At the PBE0 level, trigonal GaAlN2 (gallium aluminum nitride) (P3m1) shows a calculated Eg of 4.94 eV.
According to DFT-PBE, tetragonal In2ScAlN4 (indium scandium aluminum nitride) (I-42m) (with the lattice vectors of In2GaAlN4) has a calculated Eg of 1.70 eV.
According to DFT-PBEsol, trigonal Al2NP (P3m1) (remark: without LO-TO splitting) has a highest phonon wavenumber at q = 0 (without LO–TO splitting) of 644 cm^-1.
At the DFT-PBE level, 3R delafossite CuYO2 (+1% uniaxial deformation along [0001]) shows a mean atomic volume of 15.8 Å³ per atom.
According to DFT-PBE, an isolated sheet of WTe2 (tungsten telluride) (uniaxial Δa/a0 = -3%, with a the shortest lattice vector) (remark: doubtful) has a CBM effective mass of 0.47 m_e.
At the DFT (r2SCAN) level, monoclinic Ti5MoN6 (titanium molybdenum nitride) (C2/m) (-3.6% [001] uniaxial strain, lateral dimensions fixed) shows a mean nearest-neighbor separation of 2.068 Å, a minimum distance from Mo to its nearest neighbors of 2.128 Å and a maximum first-shell Mo–neighbour separation r_max of 2.149 Å.
At the rigid-ion Morse (force field) level, monoclinic MgCo3O4 (magnesium cobalt oxide) (P2/m) (-3.6% uniaxial deformation along [010]) (remark: doubtful) shows a mean atomic volume of 9.4 Å³ per atom.
According to DFT (r2SCAN), orthorhombic In2TeS (Fmmm) (biaxially strained by +1.6% in the (001) plane, cell otherwise fixed) has a mean nearest-neighbor separation of 2.848 Å, a minimum distance from Te to its nearest neighbors of 2.834 Å and a maximum first-shell Te–neighbour separation r_max of 2.834 Å.